Computed values

We ran LAK + Boltzmann transport with a constant mean free path on La₅Ru₃Al₂ (No. 199) (r2SCAN-relaxed structure) (remark: not checked against measurements) and found that its transverse ordinary magnetoresistance Δρ/ρ0 (three-axis mean, B × mean free path = 100 T·nm) is 2.4 %, its transverse ordinary magnetoresistance Δρ/ρ0 (three-axis mean, B × mean free path = 1000 T·nm) is 58 %, its ordinary (orbital) longitudinal magnetoresistance averaged over three axes at a field–mean-free-path product of 100 T nm is 1.3 % and its ordinary (orbital) longitudinal magnetoresistance averaged over three axes at a field–mean-free-path product of 1000 T nm is 24 %.